At the r²SCAN+rVV10 level, Be-doped rock-salt MgO (8 Be replacing Mg in 16 formula units) (one quasi-random structure, cell and atomic positions fully optimized) (remark: not checked against measurements; the rock-salt cell is probably only metastable; the rock-salt cell is far from its ideal form) shows a formation energy from 0.5 MgO (rock salt) + 0.5 BeO (wurtzite) of 374.8 meV per formula unit.
At the rev-vdW-DF2//r²SCAN+rVV10 level, the etch step *TiF + HF(g) → *TiF-F + H (on 1 O) (HF splitting its H-F bond) on fluorinated anatase TiO₂(001) with 4.7 terminal F per nm² (cell area 1.28 nm²) (remark: not checked against measurements; a higher saddle may lie on the way; the saddle covers only a later part of the step) shows a reaction barrier with respect to the adsorbed reactant of 0.31 eV, a transition-state energy relative to the separated reactants of -0.15 eV and an overall barrier (largest rise from any state to a later one) of 0.31 eV.
According to DFT-r2SCAN, an O atom (bonded to 2 Ga and 2 Zn; to 2 Ga and 1 Zn without the defect; 2.80 Å from the defect) at an O vacancy with one H 3.8 Å away (charge -1; as H on metal; the missing O was bonded to 1 In, 1 Ga and 2 Zn; the metals nearest to the vacant site are Zn at 1.6 Å, In at 1.6 Å, Zn at 2.1 Å, Zn at 2.4 Å and Ga at 2.9 Å) in In-Ga-Zn oxide (amorphous, 1:1:4 metal atomic ratio) (remark: such values missed their lab check; a learned potential made the glass; it may ionize in a larger cell; metals trap two of the electrons, and in HSE06 such forms are almost never as stable as charge +1) has a ¹⁷O QCC (C_Q) of 3.31 MHz and a η_Q of 0.18.
According to rev-vdW-DF2, the reaction AlCl3* → AlCl2* + Cl* on Al-terminated θ-CuAl2(001) precovered with 1.1 iPr-amd per nm² (1.83 nm² cell, iPr-amd: N,N'-diisopropylacetamidinate) (remark: this method missed its lab check on clean surfaces' barriers) has a transition-state energy relative to the adsorbed reactant of 0.27 eV and an energy of the activated complex relative to the reactant in the gas phase of -1.75 eV.
At the r²SCAN+rVV10//rev-vdW-DF2 level, CH₃CH₂I* → CH₂CH₂I* + H* on Ir(111) at an hfac precoverage of 1.9 nm⁻² (1.61 nm² cell, hfac: hexafluoroacetylacetonate) (remark: the same calculation in rev-vdW-DF2 missed its lab check on clean surfaces' barriers; any barrier to entering the layer is left out) shows an energy of the activated complex relative to the reactant in the gas phase of -0.77 eV.
At the RPBE//r²SCAN+rVV10 level, the reaction N-H* + AlBr3 → N-AlBr2* + HBr (first ligand exchange) on β-Si₃N₄(0001) terminated with 6.0 NH₂ and 6.0 NH groups per nm² (simulation cell of area 1.50 nm²) (remark: not checked against measurements) shows a reactant E_ad (negative for exothermic adsorption) of -1.18 eV, a ΔE from infinitely separated reactants to infinitely separated products of 0.22 eV, a reaction energy ΔE at the best site sampled, with reactants and products at infinite separation of 0.14 eV, an E(adsorbed products before desorption) − E(separated reactants) of 0.17 eV and a desorption energy E_des of the gaseous product of 0.04 eV.
According to binary-encounter-Bethe (BEB) theory on G0W0 levels//ωB97X-D3(BJ), gaseous Ir(EtCp)2 (name: bis(ethylcyclopentadienyl)iridium) (remark: not checked against measurements) has a peak electron-impact total ionization cross section (TICS) of 46.4 Å² and an electron ionization (EI) cross-section peak energy of 68 eV.
According to DFT-r2SCAN, an unsupported 1.09-nm-thick nanosheet with (110) faces, made of Al₃Ru₂ (space group I4/mmm) (decomposed using atomic-sphere projections, conduction along [11̄0] at 300 K, film of 5 atomic planes) has a relative contribution of atomic layer 1 from the top (aluminum and ruthenium) to the ballistic conductance of 31.2 %, a relative contribution of atomic layer 2 from the top (aluminum and ruthenium) to the ballistic conductance of 13.0 % and a relative contribution of atomic layer 3 from the top (aluminum and ruthenium) to the ballistic conductance of 11.5 %.
At the DFT-HSE06 level, Cl replacing C paired with Sc replacing Si in 4H-silicon carbide (4H polytype, charge +1, spin 1/2, on the quasi-cubic site of C and the quasi-cubic site of Si, about Cs symmetry, nucleus: Si with 3 C at 1.83 to 1.84 Å, 1 Cl at 2.53 Å and 2 Si at 2.60 to 2.61 Å, with the most spin) (remark: the isotropic part lacks core polarization) shows an isotropic hyperfine constant a(²⁹Si) of -133 MHz and a ²⁹Si anisotropic HFCC A_aniso (A∥ = A_iso + 2A_aniso) of -52.6 MHz.
According to optB88-vdW//rev-vdW-DF2, cyclo[C(CHCH₃)CHCHCHCH]* → cyclo[C(CHCH₂)CHCHCHCH]* + H* on the Ni/Si-terminated NiSi(010) surface (axes b < a < c) (remark: not checked against measurements) has a reaction energy with each species adsorbed separately of 0.00 eV.
According to PBEsol + Kubo-Greenwood, a random distribution of In on the Si sublattice of titanium disilicide (space group Fddd) (11.9 defects per 100 lattice sites, i.e. 18% of the Si sublattice, static lattice, directionally averaged) has a residual resistivity ρ_0 of 56.2 μΩ·cm and a concentration-normalised residual resistivity of the defects of 4.7 μΩ cm per % of sites.
At the DFT-r2SCAN level, an O atom (bonded to 3 Ga; 2.60 Å from the defect) at an O vacancy with two H 4.2 and 7.2 Å away (charge +2; as one H on metal and a hydroxyl; the missing O was bonded to 3 Ga; the metals nearest to the vacant site are Ga at 1.9 Å, Ga at 2.2 Å, Ga at 2.3 Å, Ga at 3.0 Å and Ga at 3.0 Å) in amorphous ternary oxide containing indium and gallium in a mole ratio of 1 to 5 (remark: such values missed their lab check; a learned potential made the glass) shows a ¹⁷O QCC (C_Q) of 6.10 MHz and a η_Q of 0.31.